DFT results

Within a mean-field microkinetic model on r2SCAN+rVV10//rev-vdW-DF2 (worse than guessing on published processes), thermal ALD of Ir on Ir(111) using sequential pulses of CpIr(C2H4)2, HI and H2 (doses: 10 Pa for 2 s then 100 Pa for 10 s then 100 Pa for 10 s, with 5 s purges) (remark: this model missed its lab check; the model has no sink for the precursor's carbon, so any that stays limits growth; no growth of Ir; that may be false, as this functional puts deposition too far uphill) is found to have a net number of Ir atoms deposited per unit area per cycle at 100 °C of 0.00 atoms/nm² and a net number of Ir atoms deposited per unit area per cycle at 200 °C of 0.15 atoms/nm².